First-principles data

| formula | case | theory | remark | relative permittivity εr in the a direction from the D–E chord between ±1 MV/cm | field-induced polarization along a at 1 MV/cm [μC/cm2] | capacitive energy density at an a-axis electric field of 1 MV/cm [J/cm³] |
|---|---|---|---|---|---|---|
| 8-formula-unit BaTiO3 perovskite supercell with 1 Cd substituted for Ba | stress-free, space group Amm2, pseudocubic axes a ≤ b ≤ c, single domain at 0 K and fixed strain | DFT (PBEsol) | the same calculation in r2SCAN+rVV10 missed its lab check; functionals give different space groups; the cell is polar, so this may be a frozen ferroelectric's response | 172 | 15.13 | 4.77 |